Calculated properties

Q: What does SevenNet-l3i5 (machine-learned potential) give for cubic NbZrSrKO6 (F-43m)?
A: The lowest optical phonon at the zone centre (negative if imaginary) is -103.0 cm⁻¹.